Calculated properties

Within HSE06-D3(BJ)//r2SCAN+rVV10 with a CCSD(T) cluster correction, the etch step (*O)SiF3 + CF4(g) → *OCF3 + SiF4(g) (CF4 breaking the last Si-O back bond; once the site has reacted with 1 HF) on a-SiO2 surface at a coverage of 4.1 F nm⁻² (Si center with bond distances of 1.56, 1.57 and 1.57 Å to F and 1.61 Å to O before reaction, 1.61 Å bond cleaved, 1.45 nm² simulation cell) (remark: r2SCAN+rVV10 missed its lab check on barriers; one patch of a glass that a learned potential made; one site of one small amorphous model; the surface is metastable, as it has a lower form) is found to have an Ea (from the adsorbed state) of 3.37 eV, a ΔETS vs. isolated reactants of 3.25 eV, a transition-state energy relative to the adsorbed products of 3.47 eV and a largest forward energy span between any two states of the reaction profile, including desorption of 3.37 eV.
The etch step (*O)2(*SiF)SiF + F(g) → (*O)(*SiF)SiF2 + *O• (F• breaking the Si-O back bond, from the Si side; O inserted in two of its back bonds) on Si(100)-(2×1), with one F on each dimer atom (1.18 nm² cell) was studied in RPBE//r2SCAN+rVV10 (remark: r2SCAN+rVV10 missed its lab check on barriers; a barrierless path may exist; its electronic state is in doubt; semilocal DFT tends to lower or remove radicals' barriers; the saddle covers only a later part of the step), where its activation barrier relative to the initial state equals 0.09 eV, its ΔETS (relative to the separated reactants) equals -2.79 eV and its effective activation energy Ea,eff (largest uphill climb from any state to a later one) equals 0.09 eV.
Within optB88-vdW//r2SCAN+rVV10, the reaction NH2* + Si(nBu)(OH)3 → C4H11O3Si* + NH3 (Si(nBu)(OH)3 = butyltrihydroxysilane) on amorphous Si3N4 surface with 4.3 NH2 nm⁻² and 4.3 NH nm⁻² (in-plane cell area 1.16 nm²) (remark: r2SCAN+rVV10 missed its lab check on barriers; its edge-sharing tetrahedra may be unusually reactive; one patch of a glass that a learned potential made; the slab has a lower form) is found to have an activation barrier relative to the adsorbed state of 1.07 eV and a saddle-point energy relative to the isolated reactants of -0.47 eV.